First-principles data

| Crystal | Case | Functional | Remark | Result |
|---|---|---|---|---|
| Co native oxide surface model: wurtzite CoO(0001), 5.7 OH/nm², all bridging | reaction O-H* + Ru(EtCp)2 → O-Ru(EtCp)* + EtCpH (Ru(EtCp)2 = bis(ethylcyclopentadienyl)ruthenium) at a full inhibitor layer of acetylacetone (enol) (bound by Hacac + OH* → C5H7O2* + H2O; 2.8 per nm²), less one molecule per cell,, 1.40 nm² cell | HSE06-D3(BJ)//r2SCAN+rVV10 | not checked against measurements; other bonds change too | final-state energy with products adsorbed, relative to reactants at infinite separation 1.80 eV; ΔE, separated reactants → separated products 2.71 eV |
| methyl-terminated amorphous SiO₂ with residual OH (2.8 Si-CH₃ and 1.4 OH per nm²), a model of SiOCH | reaction O-H* + Ru(cymene)(chd) → O-Ru(chd)(cymene·H)* (Ru(cymene)(chd) = (1,3-cyclohexadiene)(p-cymene)ruthenium) at a full inhibitor layer of (dimethylamino)trimethylsilane (bound by SiMe3(NMe2) + H* → SiC3H9* + C2H7N; 0.7 per nm²), 1.45 nm² cell | ωB97M-V//r2SCAN+rVV10 | not checked against measurements; one patch of a glass that a learned potential made; the slab may have a lower form | final-state energy with products adsorbed, relative to reactants at infinite separation 0.51 eV |
| Co(CH₃CH(CH₃)NCHCNCH(CH₃)CH₃)* → Co* + CH₃CH(CH₃)NCHCNCH(CH₃)CH₃* on Co/Si-terminated CoSi(100) | - | RPBE//rev-vdW-DF2 | this method puts whole depositions too far uphill | ΔEr (each adsorbed species calculated separately) 0.45 eV |
| the reaction SiH3* → SiH2* + H* on Si-terminated Mo3Si(110) | - | rev-vdW-DF2 | not checked against measurements | ΔEr (each adsorbed species calculated separately) 0.09 eV |
| C₂H₅(ads) → CH₃(ads) + CH₂(ads) on mixed-terminated (Hf/N) HfN(100) | - | rev-vdW-DF2 | not checked against measurements; the program warned about an electronic state | ΔEr (each adsorbed species calculated separately) 0.42 eV |
| bare amorphous HfO2 | reaction HfCl4 → HfCl3* + Cl* (dissociative adsorption), 1.19 nm² cell | RPBE//r2SCAN+rVV10 | not checked against measurements; one patch of a glass that a learned potential made | E(product) − E(separated reactants) -0.47 eV; reaction energy (from the separated reactants to the product, at the best site found) -1.34 eV |
| surface reaction Me-amd(ads) + NH₃(ads) → HMe-amd(ads) + NH₂(ads) on Ru(101̄1) | HMe-amd: N,N'-dimethylacetamidine, Me-amd: N,N'-dimethylacetamidinate | rev-vdW-DF2 | not checked against measurements | ΔEr (each adsorbed species calculated separately) 0.02 eV |
| reaction Ti(N(CH3)2)(NH3)(Cp)* → Ti(N(CH3)2)(NH2)(Cp)* + H* on N/Ti-terminated TiN(100) | - | optB88-vdW//rev-vdW-DF2 | this method puts whole depositions too far uphill | ΔEr (each adsorbed species calculated separately) -0.89 eV |
| TaBr₃* dissociation to TaBr₂* + Br* over ε-TaN(101̄1) with N termination | - | RPBE//rev-vdW-DF2 | this method puts whole depositions too far uphill | ΔEr (each adsorbed species calculated separately) -0.67 eV |
| *AlHCl → *AlH + *Cl over Ni(111) | - | rev-vdW-DF2 | this method puts whole depositions too far uphill | ΔEr (each adsorbed species calculated separately) -0.22 eV |
| reaction HfBr* → Hf* + Br* on Si-terminated HfSi(210) (axes b < c < a) | - | optB88-vdW//rev-vdW-DF2 | this method puts whole depositions too far uphill | ΔEr (each adsorbed species calculated separately) 0.94 eV |
| surface step Rh(CH₃)(CO)₂* + H* → Rh(CO)₂* + CH₄* on the Al/Rh-terminated (110) face of RhAl | - | rev-vdW-DF2 | this method puts whole depositions too far uphill | ΔEr (each adsorbed species calculated separately) -0.54 eV |
| H/GaN(0001), with the reaction site excluded from the H coverage | reaction Cl* + H* → HCl(g) (recombinative desorption) at two neighbouring top atoms (Ga-Cl and Ga-H), H on three top atoms in four, 1.05 nm² cell | ωB97M-V//r2SCAN+rVV10 | not checked against measurements | E_rxn to fully separated products 3.85 eV |
| bare Mo(110) | reaction MoCp2H2 → C10H11Mo* + H* (by C-H scission; MoCp2H2 = bis(cyclopentadienyl)dihydridomolybdenum) at a full inhibitor layer of bis(dimethylamino)dimethylsilane (bound by SiMe2(NMe2)2 → SiC6H17N2* + ½ H2; 2.0 per nm²), 1.54 nm² cell | rev-vdW-DF2//r2SCAN+rVV10 | not checked against measurements; the inhibitors move aside, over an unknown barrier | final-state energy with products adsorbed, relative to reactants at infinite separation -0.76 eV |
| the reaction cyclo[CCH2CH2CHCHCH2CHCH]* + O* → cyclo[CCCH2CH2CHCHCH2CH]* + OH* on Rh(211) | - | rev-vdW-DF2 | not checked against measurements | ΔEr (each adsorbed species calculated separately) -0.29 eV |
| germanium (100)-(2×1) with a single chlorine on each dimer atom | etch step (*Ge)2GeCl2 + H(g) → (*Ge)GeHCl2 + *Ge• (H• breaking the Ge-Ge back bond; once the site has reacted with 1 Cl2), 1.28 nm² cell | r2SCAN+rVV10 | not checked against measurements; includes the strain of a crowded layer; its electronic state is in doubt | energy of the product relative to the separated reactants -1.97 eV; lowest reaction energy found among the sites, separated reactants to product -2.04 eV |
| the reaction SiH2Cl2* → SiHCl2* + H* on Si-terminated C54-TiSi2(111) precovered with 8.8 Br per nm² | 1.36 nm² cell | optB88-vdW//rev-vdW-DF2 | not checked against measurements; the surface itself rearranges; the layer rearranges into a lower form than its reference; the layer rearranges into a higher form than its reference, and a lower one may exist; an adsorbed state may be short-lived; the layer has a lower arrangement that the search missed; the search may have missed a lower arrangement of the layer; may include a further rebuilding of the surface; the layer is metastable | ΔEr (each adsorbed species calculated separately) 0.33 eV |
| decomposition of CH₂N* into HCN* and H* over Ni/Si-terminated NiSi(010) (lattice constants ordered b < a < c) | - | optB88-vdW//rev-vdW-DF2 | not checked against measurements | ΔEr (each adsorbed species calculated separately) 0.07 eV |
| decomposition of adsorbed CCHCH₂CHCCCH₂CO to adsorbed CH₂CCCHCH₂CHC and adsorbed CO on the Ir(111) surface | - | RPBE//rev-vdW-DF2 | not checked against measurements | ΔEr (each adsorbed species calculated separately) -0.62 eV |
| otherwise H-covered Si(001) with a (2×1) reconstruction | reaction Cl* + H* → HCl(g) (recombinative desorption) at facing atoms of two dimer rows (Ge-Cl and Ge-H), 2.36 nm² cell | RPBE//r2SCAN+rVV10 | not checked against measurements; a state with two lone dangling bonds may have a lower, spin-polarized form | E_rxn to fully separated products 2.00 eV |
| Si(100)-(2×1), with one Cl on each dimer atom | reaction PH2(tBu) → PH(tBu)* + H* (opening one of the surface's Si-Si bonds; PH2(tBu) = (tert-butyl)phosphine), 1.18 nm² cell | rev-vdW-DF2//r2SCAN+rVV10 | not checked against measurements | final-state energy with products adsorbed, relative to reactants at infinite separation 0.39 eV |
| the reaction Al(N(CH3)2)2Cl* → Al(N(CH3)2)2* + Cl* on Al-terminated Al3Ta(110) | - | RPBE//rev-vdW-DF2 | this method puts whole depositions too far uphill | ΔEr (each adsorbed species calculated separately) 0.43 eV |
| amorphous Si2N2O with 1.7 NH2, 3.4 OH and 3.4 NH per nm² | reaction Hf(NMe2)4 → HfC8H24N4(H)* (in which the surface's O-H bond parts, with what it took from the surface in brackets; Hf(NMe2)4 = tetrakis(dimethylamido)hafnium), 1.18 nm² cell | HSE06-D3(BJ)//r2SCAN+rVV10 | not checked against measurements; its edge-sharing tetrahedra may be unusually reactive; one patch of a glass that a learned potential made; the slab has a lower form | final-state energy with products adsorbed, relative to reactants at infinite separation -1.68 eV |
| amorphous Al₂O₃ with 7.2 OH per 100 Å² of surface | reaction O-H* + Ru(EtCp)2 → O-Ru(EtCp)* + EtCpH (Ru(EtCp)2 = bis(ethylcyclopentadienyl)ruthenium) at a full inhibitor layer of acetylacetone (enol) (bound by Hacac + OH* → C5H7O2* + H2O; 3.6 per nm²), less one molecule per cell,, 1.11 nm² cell | rev-vdW-DF2//r2SCAN+rVV10 | not checked against measurements; one patch of a glass that a learned potential made; the slab has a lower form | final-state energy with products adsorbed, relative to reactants at infinite separation 1.91 eV |
| conversion of cyclo[CH₂CH₂CH₂CHCH]* to cyclo[CH₂CH₂CHCHCH]* + H* over Si-terminated t-MoSi₂(112) (t = tetragonal) | - | rev-vdW-DF2 | not checked against measurements; the surface itself rearranges | ΔEr (each adsorbed species calculated separately) -0.05 eV |
| bare (110) face of tungsten | reaction [S]* + MoCl5 → Cl* + [S]MoCl4* at a full inhibitor layer of benzenethiol (bound by PhSH → C6H5* + S* + ½ H2; 2.0 per nm²), 1.48 nm² cell | rev-vdW-DF2//r2SCAN+rVV10 | not checked against measurements | final-state energy with products adsorbed, relative to reactants at infinite separation -1.88 eV; ΔE, separated reactants → separated products 0.98 eV |
| surface step NH₃* + O* → NH₂* + OH* on the Al/Ir-terminated (110) face of IrAl | - | r2SCAN+rVV10//rev-vdW-DF2 | not checked against measurements | ΔEr (each adsorbed species calculated separately) 0.19 eV |
| surface reaction cyclo[C(CH₂CH₃)(SiI₃)CHCHCHCH](ads) → EtCp(ads) + SiI₃(ads) on Ni-terminated δ-Ni₂Si(100) (b < a < c setting) | - | rev-vdW-DF2 | not checked against measurements | ΔEr (each adsorbed species calculated separately) -2.39 eV |
| amorphous Si3N4 with 4.3 NH2 and 4.3 NH per nm² | reaction RuO4 → RuO4* (in which the surface's Si-N bond parts) at a full inhibitor layer of butylamine (bound by BuNH2 → C4H11N*; 1.7 per nm²), less one molecule per cell,, 1.16 nm² cell | r2SCAN+rVV10 | not checked against measurements; its edge-sharing tetrahedra may be unusually reactive; one patch of a glass that a learned potential made; other bonds change too; the slab has a lower form | final-state energy with products adsorbed, relative to reactants at infinite separation -0.38 eV |
| H-covered 4H-SiC(0001̄) with bilayer steps, apart from the reacting sites | reaction N2(g) → N2* (addition to dangling bonds; one N atom bonds to each site) at an atom of a step's edge and the lower terrace's nearest (bare Si and bare C), 2.62 nm² cell | rev-vdW-DF2//r2SCAN+rVV10 | not checked against measurements | E(product) − E(separated reactants) -0.82 eV |
| bare WC(0001), ending in W | reaction aniline → C6H6N* + H* (by C-H scission), 0.88 nm² cell | rev-vdW-DF2//r2SCAN+rVV10 | not checked against measurements | adsorbed-product state energy with respect to the isolated reactants (with annealing of the surface) -3.15 eV |
| C₂H₄(ad) → CH₂CH(ad) + H(ad) on β-Mo₂N(001) (Mo/N-terminated) | - | r2SCAN+rVV10//rev-vdW-DF2 | not checked against measurements | ΔEr (each adsorbed species calculated separately) 0.05 eV |